Simulation summary

Formula, Symmetry, Case, Functional, Remark, Result
Ti2N, P42/mnm, "S bound to the Ti vacancy, S next to 5 Ti and 4 N", RPBE on rescaled r2SCAN geometries, "not checked against measurements; the lowest interstitial has a host atom off its site, which may take a high barrier to reach; in the undisturbed crystal it would dissolve less, bind to vacancies more strongly and perhaps move faster", "interstitial S–vacancy binding energy without zero-point correction (positive = attractive) 1.30 eV; vacancy trap binding energy for the sulfur interstitial (attraction positive, r2SCAN ZPVE included) 1.32 eV"
Rh(acac)(CO)2 adsorbed on Rh(211) precovered with 7.9 O per nm², -, "1.78 nm² cell, acac: acetylacetonate", rev-vdW-DF2, this method missed its lab check on clean surfaces; the surface itself rearranges; an adsorbed state may be short-lived; it binds differently on the clean surface, coverage-induced change in adsorption energy from the clean surface (positive if weaker) 2.56 eV
the reaction SiBrCl* → SiBr* + Cl* on Si-terminated ZrSi2(021) (axes c < a < b), -, -, rev-vdW-DF2, the saddle is mainly another motion than the bond's breaking, Cl-Si bond length in the transition state (breaking bond) 2.31 angstrom; TS imaginary mode frequency with a frozen slab (absolute value) 15 1/cm; net charge on the adsorbate at the saddle point (Bader partitioning) -0.46 e; ZPE correction to the forward barrier -0.01 eV
TS3 for Si–O cleavage by H3PO4 in the SiO2 cluster model SiF3-OSiH3 in aqueous solution, -, "1 further explicit water, etchant at 1 mol/L, associative path; at this point: H transfer", B3LYP-D4/C-PCM, -, Si–O distance to the leaving group 1.795 angstrom; imaginary frequency magnitude 676 1/cm